Calculated properties

1. trigonal Li3LaAs2 in P-3m1, No. 164: GGA-PBE magnetic moment 0.0 Bohr magnetons per atom
2. cubic KAuF4 in Pm-3m, No. 221: HSE calculated band gap 4.9 eV
3. orthorhombic ReCoP in Pnma, No. 62: r²SCAN ΔHf -0.3 eV/atom
4. orthorhombic Cs2BiAlO4 in Pmn2_1, No. 31: HSE calculated band gap 4.0 eV
5. BN in F-43m: vdW-DF-cx ρ_calc 3.48 g/cm³, E_compound − E_competing phases -1194 meV atom⁻¹ [experimental value: density 3.45 g/cm³ (zincblende, 298 K)]
6. BeMnCl4 in Pc, double counting: following, kelvin: 600: PBEsol+DMFT at 600 K, paramagnetic calculated energy gap of the paramagnetic state from dynamical mean-field theory 5.5 eV, largest long-lived local moment of the paramagnet along a single axis from dynamical mean-field theory 4.9 Bohr magnetons, largest equal-time local moment along one axis in DMFT 4.87 Bohr magnetons
7. rhombohedral ZrSnF6 in R-3, No. 148: r2SCAN+U calculated band gap 4.7 eV
8. orthorhombic Rb2CrO3 in Cmce, No. 64: r2SCAN+U ρ_calc 3.95 g/cm³, E_compound − E_competing phases 31 meV atom⁻¹